{"compound": "Zr4O5N2", "space_group": "#108", "method": "HSE", "computed band gap [eV]": 3.59}
{"compound": "CuHg2InSe4 (001)", "space_group": "#121", "method": "r2SCAN+rVV10", "ionisation energy [eV]": 5.01}
{"compound": "Ca3AsP2 (10-10)", "space_group": "#189", "method": "the study of adsorption in HSE06+D4 (starting from r2SCAN+rVV10's structures)", "ΔE_S* (HSE06+D4) [eV]": -1.59}
{"compound": "Cd3Te2Se", "space_group": "#119", "method": "r2SCAN+rVV10", "computed band gap [eV]": 1.00}